Crystal	Symmetry	Theory	ωp [eV]	vF,rms [×10⁵ m/s]	Resistivity–mean free path product (ρλ) [×10⁻¹⁶ Ω m²]
cubic Ge1 Rh7	Fm-3m, No. 225	r2SCAN	6.49	4.87	5.97